## ordinary Si-N bond near the interface of Si3N4 with Si(001), 0.5 Å into the Si from interface 1, total charge 0, reaction: among the atoms of Si-N + HF, a step that breaks F-H and forms Si-F and N-H
r²SCAN + transition-state theory with a kT/h prefactor results
remark: one path at one site in one model; a more direct path may be much lower; not checked against measurements
log10 k_f (k_f in s⁻¹, ZPE-corrected) at 125 °C: 6.4
log10 k_f (k_f in s⁻¹, ZPE-corrected) at 400 °C: 9.3
decadic logarithm of the ZPVE-corrected rate constant of the reverse reaction in s⁻¹ at 125 °C: 5.3
decadic logarithm of the ZPVE-corrected rate constant of the reverse reaction in s⁻¹ at 400 °C: 8.6

## indium zinc oxide (amorphous, 2 In per 1 Zn), O atom (bonded to 4 In; 3.25 Å from the defect) at an O vacancy (charge 0; the missing O was bonded to 2 In and 1 Zn; nearest metals In at 1.5 Å, In at 1.9 Å, Zn at 2.1 Å, Zn at 3.6 Å and In at 3.6 Å)
LAK on r²SCAN geometries results
remark: such values missed their lab check; a learned potential made the glass; includes a lasting rearrangement of the glass
¹⁷O QCC (C_Q): 2.15 MHz

## rutile SnO2(110) fluorinated to a coverage of 9.3 F atoms/nm², reaction Sn(acnac)2* + 2 F* → Sn vacancy + SnF2(acnac)2(g) (acnac = 4-iminopent-2-en-2-olate) at a top Sn atom (originally bonded to 5 O and 1 F), 1.29 nm² surface cell
HSE06-D3(BJ)//r²SCAN+rVV10 results
remark: not checked against measurements; a state may be metastable; crowded by its periodic images; sensitive to the slab's thickness
etch product desorption energy: 3.90 eV

## surface-hydroxylated hexagonal La2O3(0001) with a rearranged, OH-bearing structure, after adsorption of 5.0 × 10¹⁴ HCl molecules/cm², 1.20 nm² surface cell
r²SCAN+rVV10 results
remark: a rebuilt layer, which a real surface needn't reach
average Bader charge, before surface modification, on surface La atoms that receive 1 added Cl: 2.11 e
Q_Bader (mean, after modification) of surface La bonded to 1 added Cl: 2.13 e
average backbond length to O before the modification for surface La bound to 1 of the added Cl (intact backbonds only): 2.508 angstrom
d_bb(La–O), mean over intact back bonds, after modification, surface La bonded to 1 added Cl: 2.439 angstrom

## amorphous Ga-Zn oxide (Ga:Zn = 2:1), Zn atom (bonded to 4 O at 1.91 to 2.03 Å) (the lower in coupling of 2 such), defect-free, quenched sample 4
r²SCAN with semicore states results
remark: such values missed their lab check; a learned potential made the glass; the sign means little, as η is near 1
⁶⁷Zn NMR quadrupolar coupling parameter C_Q: -16.1 MHz

## α-cristobalite SiO2(101) with 4.9 single silanols per nm², reaction O-B(OEt)2* + H2O → O-B(OH)(OEt)* + EtOH (co-reactant's ligand exchange; following O-H* + B(OEt)3 → O-B(OEt)2* + EtOH; the grafted B is bonded to one O of the surface), 1.63 nm² cell
transition-state theory on HSE06-D3(BJ)//r²SCAN+rVV10 results
remark: r2SCAN+rVV10 missed its lab check on barriers; the products lie above the transition state
log10 of the first-order rate constant in s⁻¹ for barrier crossing from the adsorbed state at 300 °C: 5.8
log10 of the first-order rate constant in s⁻¹ for barrier crossing from the adsorbed state at 400 °C: 6.7

## gas-phase protolytic ligand exchange between In(CH3)3 and HN(CH3)2 forming In(N(CH3)2)(CH3)2 and CH4
transition-state theory with Eckart tunneling on ωB97M-V//ωB97X-D3(BJ) results
remark: this method missed its lab check on rates
log10 of the bimolecular rate constant in cm³/(molecule·s) at 100 °C (high-pressure limit): -23.4
log10 of the bimolecular rate constant in cm³/(molecule·s) at 200 °C (high-pressure limit): -21.8
log10 of the bimolecular rate constant in cm³/(molecule·s) at 300 °C (high-pressure limit): -20.6
log10 of the bimolecular rate constant in cm³/(molecule·s) at 400 °C (high-pressure limit): -19.7

## reaction SiH3CH3* → CH3* + SiH3* on Co/Si-terminated CoSi(100) precovered with 3.4 CH2CHCH2 per nm², surface cell area 1.17 nm²
rev-vdW-DF2 results
remark: this method missed its lab check on clean surfaces' barriers; the layer rearranges into a higher form than its reference, and a lower one may exist; the clean surface's value is doubtful
change in apparent activation energy relative to the clean surface, both measured from the gas phase: 0.75 eV

## non-crystalline MgSiO3, reaction Si-O + HCl → Si-Cl + H-O of one molecule with one Si-O bond, lowest located in a site search for this bond type
r²SCAN on r²SCAN+rVV10 geometries results
remark: the same calculation in r2SCAN+rVV10 missed its lab check on reaction energies; a learned potential made the glass; the search is unsure in glasses with a metal
reaction energy ΔE referenced to the isolated molecule and the bare glass, negative if favorable: 0.48 eV

## wurtzite GaN [P6_3mc], calcium substituting for gallium complexed with indium substituting for gallium, charge +1, spin 1, about Cs symmetry, nucleus: Ga with 4 N at 1.93 to 1.96 Å, 1.96 Å from the atom with the most spin, mean of 2 alike
PBEsol on HSE06 geometries results
remark: the isotropic part lacks core polarization
isotropic hyperfine parameter a(⁶⁹Ga): -28.3 MHz
b(⁶⁹Ga) (axial hf term, A∥ = a + 2b): 1.09 MHz

## V_Ga near the HfO2/(0001)-oriented GaN interface, d = 6.1 Å from interface 1 into GaN, (0001) Ga-face of GaN abutting HfO2, NN: 4 N
HSE results
remark: one site in one model; a metastable level; the defect moves or rebonds away from this site; a broken-symmetry spin state; this method missed its lab check
thermodynamic charge transition level ε(+2/+1) referenced to the GaN valence band maximum: 1.34 eV
(+2/+1) charge transition level below the CBM of GaN: 1.87 eV
defect level (+2/+1) above E_V of a-HfO2: 2.46 eV
E_C − E_t (+2/+1, a-HfO2): 3.09 eV

## amorphous La2Si2O7, one H2O molecule, at one cell's bottleneck, in a ring of 2 La, 3 Si and 5 O atoms, centred 1.6 Å from the nearest atom of the undisturbed glass, closest contact H to O 1.39 Å, at the transition state
r²SCAN+rVV10 results
remark: a learned potential made the glass; bonds of the glass change; for the intact gas, which may also react with the glass; a lower path may be missing
total Bader charge of the molecule: -0.06 e
greatest distance between bonded atoms of the molecule: 1.025 angstrom
largest atomic displacement u_max (glass atoms only): 1.35 angstrom
host strain energy: 1.69 eV
residual deformation energy of the host after guest removal: 0.27 eV